Simulation summary

formula & symmetry & case & method & remark & log₁₀ D (D in m²/s) at 100 °C & log₁₀ D (D in m²/s) at 400 °C & log₁₀ D (D in m²/s) at 800 °C & effective activation energy of diffusivity, −kB d(ln D)/d(1/T), at 400 °C [eV] & log10 of the diffusion pre-exponential factor D0 (m²/s) at 400 °C \\
\hline
Mo2C & Pbcn & migration of the oxygen interstitial, direction of minimum diffusion coefficient: [100] & r²SCAN+rVV10 + harmonic transition-state theory on rescaled r²SCAN geometries and vibrations & not checked against measurements; the lowest interstitial has a host atom off its site, which may take a high barrier to reach; in the undisturbed crystal it would dissolve less, bind to vacancies more strongly and perhaps move faster; most of the impurity would be trapped at vacancies, so a measured diffusivity would be lower; reaching this path from the most stable site may cost more & -33.4 & -21.3 & -15.7 & 2.01 & -6.3 \\